First-principles data

Calculations on a Mg-for-Cu substitution (site 1 of 2) in Cu2ZnSnO4 [No. 25] (1/8 substitution) with HSE06+D3(BJ) yield a total magnetization of the cell of 3 μ_B and a maximum local spin moment of 0.724 μ_B.